Sr3ZnNb2O9 [P-3m1] by DFT-HSE06 -> calculated band gap 4.3 eV
tetragonal HfTiN₂ [P4/mmm] by DFT-HSE06 -> calculated band gap 0.0 eV
Cs3IrF7 [P4/mbm] by DFT-r2SCAN -> calculated band gap 0.5 eV
Ba3(BO3)2 [R-3c] by DFT-HSE06 -> calculated band gap 6.0 eV